First-principles data

Task: estimate the DFT-PBE result for In3CoLu2 (P6_3/mmc, no. 194) ((0001)-layered antiferromagnetic order).
Answer: D(E) averaged from about 0.4 eV below to about 0.4 eV above E_F 0.682 states/eV per atom and largest atomic spin magnetic moment 0.000 μB